DFT results

| Compound | Symmetry | System | Method | Remark | Highest-frequency Γ mode without LO–TO splitting [cm^-1] |
|---|---|---|---|---|---|
| Cd3S2Se | #36 | - | DFT (r2SCAN) | without LO-TO splitting | 285 |
| RbCsGeCl4 | #107 | +2% uniaxial strain along [110], other dimensions held | DFT-PBEsol | without LO-TO splitting | 202 |
| Ba2Ag2AsP | P-6m2 | - | hybrid DFT (HSE06) | without LO-TO splitting | 196 |
| SnAg2BeTe3Se | #1 | - | DFT-PBEsol | without LO-TO splitting | 468 |
| NbS | P-6m2 | +2% biaxial strain in the (10-10) plane, other dimensions held | DFT (r2SCAN) | without LO-TO splitting | 332 |
| Zn3CaSe3Te | #160 | - | PET-OMat-S (machine-learned potential) | without LO-TO splitting | 248 |
| FeCoNi2 | P4/mmm | -1% biaxial strain in the (001) plane | DFT (r2SCAN) | without LO-TO splitting | 303 |
| InCo | #221 | - | optPBE-vdW | without LO-TO splitting | 187 |
| Ba2OsBiO6 | R-3 | +1.5% uniaxial strain along [1-100], other dimensions held | hybrid DFT (HSE06) | not the ground state; without LO-TO splitting | 741 |
| RuSi | #62 | - | DFT-PBEsol | without LO-TO splitting | 434 |
| MnZn2CoSe4 | P-42m | -0.75% uniaxial strain along [001] | DFT (r2SCAN) | without LO-TO splitting | 255 |
| GePb2C2Sn | #119 | - | DFT (r2SCAN) | without LO-TO splitting | 550 |
| Mn4NiCo3 | #229 | - | DFT-PBEsol | without LO-TO splitting | 314 |
| ZnMgSi2Sb3P | #1 | - | PET-MAD-S 1.6+D3(BJ) (machine-learned potential) | without LO-TO splitting | 434 |
| PdLaSi | #187 | -1.2% uniaxial strain along [1-100] | PET-MAD-S 1.6 (machine-learned potential) | without LO-TO splitting | 279 |
| RbScO2 | P63/mmc | - | BEEF-vdW | without LO-TO splitting | 567 |
| Rb3BAs2 | C2/c | at 3 GPa | PET-MAD-S 1.6 (machine-learned potential) | without LO-TO splitting | 1046 |
| ZrHf2N | #65 | - | MACE-MPA-0 (machine-learned potential) | without LO-TO splitting | 401 |
| In2Y2S | #166 | +1% biaxial strain in the (0001) plane | DFT-PBEsol | without LO-TO splitting | 324 |
| AlNiRuMg | #216 | - | DFT-PBEsol | without LO-TO splitting | 352 |
| CuRhIr2 | #25 | - | PET-OMat-S (machine-learned potential) | without LO-TO splitting | 226 |
| ZnBeGeTe4 | #82 | - | DFT-PBEsol | without LO-TO splitting | 458 |
| PtPdTi6 | #200 | +2.25% biaxial strain in the (110) plane | PET-OMat-S (machine-learned potential) | without LO-TO splitting | 314 |
| WRh3 | I4/mmm | at 5 GPa | DFT (r2SCAN) | without LO-TO splitting | 208 |
| Ga3CdRh2 | #69 | - | hybrid DFT (HSE06) | without LO-TO splitting | 290 |
| AlCu2Mn | #225 | on the lattice of MnNi2Al | DFT-PBEsol | without LO-TO splitting | 328 |
| Pt3Ru | #123 | - | DFT-PBEsol | without LO-TO splitting | 220 |
| BeMgGe2P4 | #82 | -1.2% biaxial strain in the (001) plane | DFT (r2SCAN) | without LO-TO splitting | 536 |
| Cd4SnSe3Te2 | R3m | - | DFT (r2SCAN) | without LO-TO splitting | 159 |
| TaNbCo6Al4 | I4/mmm | -0.75% biaxial strain in the (001) plane | MACE-MPA-0 (machine-learned potential) | without LO-TO splitting | 374 |
| LaAg4Zn | Cmmm | - | hybrid DFT (HSE06) | without LO-TO splitting | 180 |
| SeO2 | #26 | +1% uniaxial strain along [010] | rVV10 | doubtful: it relaxed to a cell whose proportions differ from the given one's by over 8%; without LO-TO splitting | 855 |